First-principles data

Na/Rh(100) (single adatom) / DFT-PBEsol (remark: the same calculation in r2SCAN+rVV10 missed its lab check on barriers) / hopping diffusion barrier E$_{hop}$ along the lowest-barrier direction 0.117 eV
a single Ge adatom on Ir(100) / r2SCAN+rVV10 (remark: this method missed its lab check on barriers) / hopping diffusion barrier E$_{hop}$ along the lowest-barrier direction 0.937 eV / E$_{a}$ for exchange with a surface atom 1.483 eV
Nb/Cu(111) (single adatom) / DFT-PBEsol (remark: the same calculation in r2SCAN+rVV10 missed its lab check on barriers) / hopping diffusion barrier E$_{hop}$ along the lowest-barrier direction 0.009 eV
S/Al(111) (single adatom) / r2SCAN+rVV10 (remark: this method missed its lab check on barriers) / hopping diffusion barrier E$_{hop}$ along the lowest-barrier direction 0.520 eV